Task: estimate the r2SCAN meta-GGA result for an O atom (bonded to 2 Ga and 1 Zn; 2.97 Å from the defect) at an O vacancy holding one H (charge +1; as H on metal; the missing O was bonded to 2 In, 1 Ga and 1 Zn; nearest metals In at 2.0 Å, Zn at 2.1 Å, Ga at 2.2 Å, In at 2.8 Å and Zn at 3.2 Å) in InGaZnO$_4$ in the amorphous phase (remark: not checked against measurements; a learned potential made the glass; without the cell's charged background, about 0.2 eV higher per unit of positive charge; with the core hole its sign may differ).
Answer: O 1s BE shift (initial state only) vs. mean O BE of the defect-free film 0.60 eV and initial-state ΔBE(O 1s) vs. the same atom without the defect 0.00 eV

Task: estimate the ωB97M-V//ωB97X-D3(BJ) result for the electron-induced heterolytic dissociation CF$_3$CH$_2$I → CF$_3$⁻ + CH$_2$I⁺ in the gas phase (parent molecule: 1,1,1-trifluoro-2-iodoethane) (remark: not checked against measurements).
Answer: thermochemical onset at 0 K 10.70 eV

Q: What does DD-r2SCAN give for a pair made of a silicon-on-nitrogen antisite defect and a nitrogen vacancy defect in beta-Si$_3$N$_4$ (on the N site with 3 Si neighbours at a mean 1.73 Å and the N site with 3 Si neighbours at a mean 1.74 Å, net spin 1 μB at charge +1 and 0 μB at charge 0, in a metastable form at charge 0) (remark: from an extrapolated curve; such barriers missed their lab check, and real ones can be far lower)?
A: The ΔE$_b$ for hole capture, q = 0 (classical, from potential energy curves along the configuration coordinate) is 0.87 eV.

Task: estimate the detailed balance with unit sticking on r2SCAN+rVV10//rev-vdW-DF2 result for Al(N(CH$_3$)$_2$)(CH$_3$)$_2$(ads) on Al$_3$Ti(110) with outermost Al layer (remark: the same calculation in rev-vdW-DF2 missed its lab check on binding energies; some starts fell apart, so it may be short-lived).
Answer: base-10 logarithm of the desorption rate constant in s⁻¹ at 200 °C 0.1, base-10 logarithm of the desorption rate constant in s⁻¹ at 300 °C 3.5 and base-10 logarithm of the desorption rate constant in s⁻¹ at 400 °C 5.8

Task: estimate the r2SCAN+rVV10//rev-vdW-DF2 result for the reaction Si2H6* + Cl* → SiH3SiH2* + HCl* on Si-terminated TaSi2(10-12) (remark: not checked against measurements; an adsorbate has partly split).
Answer: ΔE of reaction with adsorbates at infinite separation 1.12 eV

Task: estimate the PBE0-D3(BJ)/SMD//B3LYP-D4 result for Si-O bond breaking by the HF/H$_3$O⁺ pair in the water-solvated Si(CH$_3$)(OH)$_2$-OH cluster model of a low-dielectric-constant organosilicate (3 further explicit waters, etchant at 1 mol/L, its parts already together, associative path) (remark: this method missed its lab check; in ωB97M-V/SMD it lies below a neighboring minimum, so is no barrier from that side).
Answer: Gibbs free energy of TS2 (Si–O bond cleavage) relative to the separated reactants at 25 °C 26.5 kJ/mol

Q: What does harmonic transition-state theory on RPBE//rev-vdW-DF2 give for CH$_3$CH(CH$_2$)OH* → CH$_3$CH(CH)OH* + H* on Rh(111)?
A: The log10 k$_f$(200 °C) in s⁻¹ is 8.0, the log10 k$_f$(300 °C) in s⁻¹ is 8.8, the log10 k$_f$(400 °C) in s⁻¹ is 9.4 and the log₁₀(k_−1/s⁻¹), reverse step, per site with θ = 1 for each reacting adsorbate, T = 300 °C is 7.9.

Task: estimate the r2SCAN+rVV10 result for wurtzite Al$_{0.67}$Sc$_{0.33}$N doped with 16.7% Y on the cation sites ((0001) film at -2% biaxial strain, one quasi-random Al24Sc16Y8N48 cell).
Answer: mean Born effective charge of Al, ⊥ c 2.67 e, Z*$_{33}$(Al), mean, with axis 3 along c 2.69 e, mean Born effective charge of Sc, ⊥ c 3.04 e, Z*$_{33}$(Sc), mean, with axis 3 along c 3.26 e, mean Born effective charge of Y, ⊥ c 3.25 e and Z*$_{33}$(Y), mean, with axis 3 along c 3.36 e